Calculated properties

r2SCAN run on europium molybdate (C2/c) finished: bulk elastic modulus = 65 GPa
r2SCAN run on Ge₂LaRh (Cmcm) finished: C11 = 158 GPa, C12 = 74.2 GPa, C13 = 63.5 GPa, C22 = 186 GPa, C23 = 91.9 GPa, C33 = 168 GPa
r2SCAN+rVV10 run on C22H13IO2 (P-1) finished: distance to the convex hull = 220 meV atom⁻¹, crystal binding energy relative to isolated atoms = 5.48 eV per atom, ρ = 1.77 g/cm^3, formation enthalpy with spin-orbit coupling = -0.028 eV per atom
HSE06 run on Br₆LiRb₂Ti (C2/m) finished: largest sphere-integrated Ti moment magnitude = 0.86 Bohr magnetons
r2SCAN run on IrRuSc₄ (P4/mmm) finished: shear elastic modulus = 37.6 GPa, tensile modulus = 97.3 GPa, ν = 0.29, ρ = 6.46 g/cm^3, bulk modulus = 76.5 GPa, universal anisotropy = 0.24
r2SCAN run on Pd8Ge2S (C2/m) finished: real dielectric function ε1(633 nm) = -0.25, imaginary part of the dielectric constant at a wavelength of 633 nm = 20
r2SCAN run on AgAl₄Sr (Cmcm) finished: R(450 nm) = 68 %, R(550 nm) = 68 %, R(633 nm) = 69 %, R(650 nm) = 69 %
r2SCAN run on Ag₃Al₃Ga (P6₃/m) finished: width of the hyperbolic frequency range = 0.00 eV, absorptive part ε2 of the interband dielectric function averaged from 800 to 2500 nm = 88
HSE06 run on Cl₆PbTlV (P312) finished: largest sphere-integrated V moment magnitude = 1.76 Bohr magnetons
r2SCAN run on CaNi₄Sn₂Y (P6̄m2) finished: number of 4d electrons per yttrium atom in filled states = 2.1, occupied Y 4d band center relative to the Fermi level = -2.49 eV, number of 3d electrons per nickel atom in filled states = 9.0, occupied Ni 3d band center relative to the Fermi level = -1.70 eV, number of 5s electrons per tin atom in filled states = 1.4, occupied Sn 5s band center relative to the Fermi level = -8.26 eV
r2SCAN run on INiO₆Rb (P312) finished: me* (∥ ab) = 3.4 m_e, effective electron mass in the c direction = 29 m_e
r2SCAN+rVV10 run on BiCuSe₂ (Pnma) finished: shear elastic modulus = 21.0 GPa, tensile modulus = 55.5 GPa, ν = 0.32, ρ = 7.28 g/cm^3, bulk modulus = 51.2 GPa, universal anisotropy = 0.29
r2SCAN+rVV10 run on K3NpPu3S8 (R-3m) finished: Np atomic magnetic moment μ(Np) = 3.03 Bohr magnetons, Pu atomic magnetic moment μ(Pu) = 4.72 Bohr magnetons
r2SCAN+U run on Cd₂MnNpO₆ (R3̄) finished: V/N = 13 A^3/atom
HSE06 run on calcium carbonate (P1̄) finished: computed energy band gap = 6.8 eV
r2SCAN+rVV10 run on SiBiP (P3m1) (remark: metallic, and in good metals electrons carry most of the heat) finished: ratio of bulk to shear moduli (K/G) = 2.10, longitudinal sound velocity = 3.40 km/s, speed of sound (transverse waves) = 1.84 km/s, mean sound speed = 2.05 km/s, Debye temperature θD = 209 K, minimum lattice thermal conductivity = 0.46 W/m·K